We ran LAK on r2SCAN geometries on a Zn atom (bonded to 4 O at 1.84 to 2.19 Å) in InGaZnO$_{4}$ in a low-density amorphous state at 5.53 g/cm³ (quenched sample no. 8, free of defects) (remark: such values missed their lab check; a learned potential made the glass) and found that its ⁶⁷Zn quadrupole coupling constant (C_Q) is -39.6 MHz.